According to r2SCAN, Ni3Pt3Co(11-20) (No. 160) (4.0 Å thick film) has a work function of 4.74 eV. According to HSE06, the (11-20) surface of NiAgAl3 (R3m) (8.5 Å film) has a work function of 4.10 eV. At the r2SCAN level, InCu2Mg(110) (No. 225) (11.1 Å thick film) shows a work function of 4.22 eV. According to HSE06, the (10-10) surface of LuCuIn (P-62m) (12.6 Å film) has a work function of 3.58 eV. According to r2SCAN+SOC, Ti2HfSb(001) (No. 63) (3.9 Å thick film) has a work function of 3.98 eV. At the HSEsol level, Cu5Ni6Ta(001) (No. 10) (18.4 Å thick film) shows a work function of 4.72 eV. According to r2SCAN+rVV10, the (110) surface of NbWO4 (I41md) (9.8 Å film) has a work function of 5.03 eV. According to PBEsol, Hf3Ge2(101) (No. 127) (9.7 Å thick film) has a work function of 3.80 eV. At the r2SCAN level, PdLaMgSi2(100) (No. 119) (10.4 Å thick film) shows a work function of 3.76 eV. At the PBEsol level, RhNbZr2(110) (No. 123) (9.3 Å thick film) shows a work function of 4.00 eV. At the r2SCAN level, Al3FeZr3Si2(10-10) (No. 189) (17.1 Å thick film) shows a work function of 3.61 eV. According to LDA, CuSc3(010) (No. 71) (7.1 Å thick film) has a work function of 3.54 eV.